Simulation summary

At the WC level, Mg$_{4}$ZnCdSe$_{6}$ (space group #12) shows an E$_{form}$ of -1.04 eV atom⁻¹.

According to LDA, CoAg$_{2}$Cu (space group #123) (remark: doubtful: it includes the strain energy of another functional's geometry) has an E$_{form}$ of 0.34 eV atom⁻¹.

According to r²SCAN, Ta$_{5}$Ti$_{3}$C$_{4}$ (space group #8) has an E$_{form}$ of -0.74 eV atom⁻¹.

According to rMS-RPBEl, CdSnPAs (space group #24) (remark: doubtful: it includes the strain energy of another functional's geometry) has an E$_{form}$ of -0.09 eV atom⁻¹.

According to PBEsol, HfTiMnNi (space group #99) has an E$_{form}$ of -0.35 eV atom⁻¹.

At the r2SCAN-L level, CsKRb$_{2}$Te$_{2}$ (space group #164) shows an E$_{form}$ of -1.13 eV atom⁻¹.

According to PBEsol, GeSn$_{6}$C (space group #156) has an E$_{form}$ of 0.47 eV atom⁻¹.

At the MACE-MPA-0 (machine-learned potential) level, Ga3BP3Sb (space group Amm2) shows an E$_{form}$ of -0.02 eV atom⁻¹.

At the PBEsol level, ordered InP$_{0.4}$As$_{0.6}$ (space group #160) shows an E$_{form}$ of -0.19 eV atom⁻¹.

At the HSE06+D3(BJ) level, HfZrTiSe$_{6}$ (space group #8) shows an E$_{form}$ of -1.44 eV atom⁻¹.

According to r²SCAN, CaNi$_{3}$ZnAl (space group #10) has an E$_{form}$ of -0.34 eV atom⁻¹.

At the PBEsol level, TiAuAl (space group #187) shows an E$_{form}$ of -0.49 eV atom⁻¹.

According to WC, Al$_{4}$BAs$_{3}$Sb$_{2}$ (space group #160) (remark: doubtful: it includes the strain energy of another functional's geometry) has an E$_{form}$ of -0.05 eV atom⁻¹.

At the r²SCAN level, Mn$_{2}$C (space group #140) shows an E$_{form}$ of 0.27 eV atom⁻¹.

According to r²SCAN, K$_{3}$InNb$_{2}$O$_{8}$ (space group #164) has an E$_{form}$ of -2.45 eV atom⁻¹.

At the PBEsol level, Sn$_{5}$SSe$_{2}$Te$_{2}$ (space group #160) shows an E$_{form}$ of -0.38 eV atom⁻¹.